Within HSE06, interstitial C near the interface of nitrided SiO2 on the polar faces of 4H-SiC (5.6 Å into the amorphous SiO2 from interface 2, the C face, (000-1), of 4H-SiC against nitrided SiO2, bonded to 2 O + 1 Si at charge +2, bonded to 1 O + 2 Si at charge -2) (remark: one site in one model; includes a wider rearrangement of the stack; its rebonding leaves an atom further out short of a bond; involves a charge that breaks a bond of the interface's own; the defect moves or rebonds away from this site; not converged with the cell's size; this method missed its lab check; includes rebonding) is found to have a vertical level above valence band of 4H-SiC (charge -1 to 0) of 1.03 eV, a relaxation energy after the vertical transition (charge -1 to 0) of 1.64 eV and a mass-weighted displacement ΔQ between the charge states (0/-1) of 22.4 amu^½ Å.
Within HSE06, Si on C's site near the interface of Al2O3 on 4H-SiC(0001) (3.2 Å into the 4H-SiC from interface 2, the C face, (000-1), of 4H-SiC against Al2O3, at a site bonded to 4 Si) (remark: one site in one model; one charge is only metastable; this method missed its lab check) is found to have a vertical level above valence band of 4H-SiC (charge +2 to +1) of 0.10 eV, a relaxation energy after the vertical transition (charge +2 to +1) of 0.28 eV, a vertical level above valence band of 4H-SiC (charge +1 to +2) of -0.31 eV, a relaxation energy after the vertical transition (charge +1 to +2) of 0.13 eV and a mass-weighted displacement ΔQ between the charge states (+2/+1) of 0.8 amu^½ Å.